[HSE03] RuZnGaAl (F-43m): density of states N(E) averaged over approximately E_F ± 0.2 eV = 0.422 states/eV per atom, average Fermi velocity = 6.949 10⁵ m/s
[PBEsol] ordered AlAs₀.₄Sb₀.₆ (R-3m), biaxial ε_∥ = -3%, (11-20) plane: density of states N(E) averaged over approximately E_F ± 0.2 eV = 0.410 states/eV per atom, avg. in-plane stress (+ = tension) = -3.668 GPa
[LDA (VWN)] epsilon-Ti₂N: density of states N(E) averaged over approximately E_F ± 0.2 eV = 0.495 states/eV per atom
[r²SCAN+D3(BJ)] Cu3Ge (Pm-3m): density of states N(E) averaged over approximately E_F ± 0.2 eV = 0.295 states/eV per atom, average Fermi velocity = 10.31 10⁵ m/s
[optB88-vdW] CaCuGeSi₂ (I4mm), constrained to the CaPtGeSi₂ lattice: density of states N(E) averaged over approximately E_F ± 0.2 eV = 0.236 states/eV per atom
[PBEsol] hcp Au, uniaxial strain ∥ [11-20]: -1%: density of states N(E) averaged over approximately E_F ± 0.2 eV = 0.297 states/eV per atom, average Fermi velocity = 12.93 10⁵ m/s
[PBEsol] MgSc3O (Pm-3m): density of states N(E) averaged over approximately E_F ± 0.2 eV = 0.558 states/eV per atom, VRH shear modulus G = 66.48 GPa, E_VRH = 160.5 GPa, elastic modulus C11 = 163.8 GPa, elastic modulus C12 = 54.99 GPa, elastic modulus C44 = 76.03 GPa
[HSE06] Rh2AgZn3 (P4/mmm): density of states N(E) averaged over approximately E_F ± 0.2 eV = 0.194 states/eV per atom, VRH shear modulus G = 63.50 GPa, E_VRH = 165.0 GPa, elastic modulus C11 = 195.0 GPa, elastic modulus C12 = 117.2 GPa, elastic modulus C13 = 102.2 GPa
[PBEsol] SrMgZn₃ (I-4m2): density of states N(E) averaged over approximately E_F ± 0.2 eV = 0.536 states/eV per atom, Drude ħω_p (rms average over x, y and z) = 6.280 eV, intraband plasma frequency ω_p (E ∥ ab) = 6.392 eV, free-carrier plasma energy in the c direction = 6.049 eV, ρ × λ (directional average) = 9.989 10⁻¹⁶ Ω m², resistivity–mean free path product in the basal plane = 9.275 10⁻¹⁶ Ω m²
[HSE06] AgInSn (R-3m): density of states N(E) averaged over approximately E_F ± 0.2 eV = 0.349 states/eV per atom
[r²SCAN+SOC] NiAlGe (F-43m), pressure: 12 GPa: density of states N(E) averaged over approximately E_F ± 0.2 eV = 0.310 states/eV per atom, average Fermi velocity = 9.473 10⁵ m/s
[r²SCAN+rVV10] NiAuAgIn (I-4m2): density of states N(E) averaged over approximately E_F ± 0.2 eV = 0.450 states/eV per atom, average Fermi velocity = 7.207 10⁵ m/s
[TM] CdSn₂As₂ (R-3m): density of states N(E) averaged over approximately E_F ± 0.2 eV = 0.291 states/eV per atom
[r²SCAN+D3(BJ)-ATM+SOC] WPtAg (P4/nmm), biaxial ε_∥ = +2.4%, (001) plane: density of states N(E) averaged over approximately E_F ± 0.2 eV = 0.391 states/eV per atom, E_strained − E_unstrained = 19.89 meV per atom, avg. in-plane stress (+ = tension) = 7.908 GPa
[r2SCAN] MgCo₂Al₃ (P4/mmm), constrained to the MgRu₂Al₃ lattice: density of states N(E) averaged over approximately E_F ± 0.2 eV = 0.272 states/eV per atom, spin polarization near the Fermi level = 17.72 %, highest spin magnetic moment among all atomic sites = 0.895 μB, Drude ħω_p (rms average over x, y and z) = 4.467 eV, intraband plasma frequency ω_p (E ∥ ab) = 4.656 eV, free-carrier plasma energy in the c direction = 4.063 eV
[LDA] Hf₂NbSe₂Te₄ (P3m1), uniaxial strain ∥ [11-20]: +1.5%, transverse dimensions constant: density of states N(E) averaged over approximately E_F ± 0.2 eV = 0.403 states/eV per atom, E_strained − E_unstrained = 1.956 meV per atom, uniaxial stress (tension positive) = 1.581 GPa
[PBEsol] ordered PrZnAl₂Si₀.₅Ge₀.₅ (Amm2): density of states N(E) averaged over approximately E_F ± 0.2 eV = 1.586 states/eV per atom, spin polarization near the Fermi level = 66.40 %, highest spin magnetic moment among all atomic sites = 2.129 μB
[r²SCAN-L] TiRuGa (Imma), constrained to the ScRuGa lattice: density of states N(E) averaged over approximately E_F ± 0.2 eV = 1.193 states/eV per atom
[AM05] ZrRuZn₂ (P4/mmm), constrained to the ZrRuAu₂ lattice: density of states N(E) averaged over approximately E_F ± 0.2 eV = 0.670 states/eV per atom
[v2-sregTM] AuGeBi (P3m1): density of states N(E) averaged over approximately E_F ± 0.2 eV = 0.457 states/eV per atom, average Fermi velocity = 10.93 10⁵ m/s
[PBEsol+SOC] CdCo3Ge2 (P6/mmm): density of states N(E) averaged over approximately E_F ± 0.2 eV = 0.929 states/eV per atom, highest spin magnetic moment among all atomic sites = 0.337 μB, largest magnitude of the atomic orbital moment μ_L = 0.028 μB
[PBEsol] β-WB (Cmcm), uniaxial strain ∥ [010]: +2.4%, transverse dimensions constant: density of states N(E) averaged over approximately E_F ± 0.2 eV = 0.419 states/eV per atom, average Fermi velocity = 6.527 10⁵ m/s, E_strained − E_unstrained = 9.247 meV per atom, uniaxial stress (tension positive) = 11.63 GPa
[PBEsol] Rh₂Ni₂Mg₃In (Fmmm), biaxial ε_∥ = -1.5%, (100) plane: density of states N(E) averaged over approximately E_F ± 0.2 eV = 0.249 states/eV per atom, E_strained − E_unstrained = 3.568 meV per atom, avg. in-plane stress (+ = tension) = -2.575 GPa
[LDA] Hf₂CP (P6₃/mmc): density of states N(E) averaged over approximately E_F ± 0.2 eV = 0.424 states/eV per atom